Simulation summary

r2SCAN gives orthorhombic Ca2Zn3 [Cmcm] a real part ε_1 of the complex permittivity for 633 nm light of -15 and an ε_2 at 633 nm of 8.2. r2SCAN+rVV10 gives BiUTe [P4/nmm] a ħω_p (intraband, unscreened) of 3.95 eV, a smallest principal value of unscreened ħω_p of 0.65 eV, a lowest plasmon frequency of 15.47 eV, an α_s (opaque sample) of 50 %, a luminous transmittance of a 10 nm thick film of 47 % and a spectral width of the hyperbolic regime of 0.72 eV. r2SCAN+rVV10 gives rhombohedral InTi4Te8 [R3m] an average Bader volume of In of 23.7 Å³, an average Bader volume of Ti of 11.6 Å³ and an average Bader volume of Te of 37.6 Å³. r2SCAN predicts that tetragonal SrZrTiIr2 [I-4m2] has a DOS at E_F of 0.81 per eV per atom. r2SCAN predicts that tetragonal Cu3Ag [P4/nmm] has a 3d-projected electron count per Cu site in the occupied bands of 9.8, a DOS-weighted average of E − E_F over occupied Cu 3d states of -2.91 eV, a 4d-projected electron count per Ag site in the occupied bands of 9.9 and a DOS-weighted average of E − E_F over occupied Ag 4d states of -5.03 eV. r2SCAN+rVV10 predicts that monoclinic C8H9NO6 [Pc] has a principal EFG component V_zz at the N site of 2.03 ×10²¹ V/m², an EFG asymmetry (N) of 0.92, an abs(C_Q) for N of 1.00 MHz and a highest ν_NQR(N) of 0.982 MHz. r2SCAN shifted to the HSE06 gap gives orthorhombic PrPS [Pnma] a n_a(589 nm) of 3.42, a refractive index for 589 nm light polarised parallel to the b-axis of 3.61 and a refractive index along the c axis at 589 nm of 3.11. r2SCAN+rVV10 predicts that the 151Eu Mössbauer spectrum of Fr2NaEuI6 [Fm-3m] has a Eu isomer shift relative to EuF3 of -3.8 mm/s. r2SCAN gives cubic Tl3ScF6 [Fm-3m] a formation enthalpy of -2.82 eV atom⁻¹. r2SCAN predicts that orthorhombic ScCoGa2 [Cmcm] (remark: metallic, and in good metals electrons carry most of the heat) has a ratio of bulk to shear moduli (K/G) of 2.40, a longitudinal sound velocity v_L of 5.31 km s⁻¹, a transverse speed of sound of 2.75 km s⁻¹, a Debye velocity of 3.08 km s⁻¹, a Debye temp. of 369 K and a κ_L,min of 0.98 W/m-K. r2SCAN predicts that tetragonal La2MgAu4Al3 [P-4m2] has an absorptive part of the interband relative permittivity at 3 eV of 7.4 and an absorptive part of the interband relative permittivity at 5 eV of 8.5. r2SCAN gives orthorhombic Ca2ZnO3 [Cmc2_1] an electron mass parallel to the a-axis of 0.40 m_e, a m_e* along b of 0.41 m_e and an electron effective mass along c of 0.49 m_e.